Simulation summary

Task: estimate the hybrid DFT (HSE06) result for Pt at the Al position (PtAl) in aluminum nitride (charge +2, spin 1/2, about Cs symmetry, nucleus: Al with 4 N at 1.86 to 1.90 Å, 3.23 Å from the atom with the most spin, mean of 2 alike) (remark: the isotropic part lacks core polarization).
Answer: principal ²⁷Al hyperfine coupling of smallest magnitude 0.77 MHz, intermediate-magnitude principal value of the ²⁷Al hyperfine tensor 0.91 MHz and largest-magnitude principal value of the ²⁷Al hyperfine tensor 6.31 MHz

Task: estimate the hybrid DFT (HSE06) result for La at the Al position next to Ga at the Al position (LaAl–GaAl) in sapphire (aluminum oxide) (charge -1, spin 1/2, about C1 symmetry, nucleus: Al with 6 O at 1.84 to 1.98 Å, 3.67 Å from the atom with the most spin) (remark: this charge is never the stable one; the isotropic part lacks core polarization).
Answer: principal ²⁷Al hyperfine coupling of smallest magnitude 6.83 MHz, intermediate-magnitude principal value of the ²⁷Al hyperfine tensor 7.22 MHz and largest-magnitude principal value of the ²⁷Al hyperfine tensor 8.11 MHz